Simulation summary

Within r2SCAN+rVV10, the (211) surface of ScNi in Pm-3m (no spin) is found to have a surface energy σ of 1.82 J m⁻².